| Crystal | Symmetry | Theory | Total magnetic moment per atom [Bohr magnetons per atom] |
|---|---|---|---|
| CrNb4S16Ta19 | Pm | r2SCAN+rVV10 | 0.00 |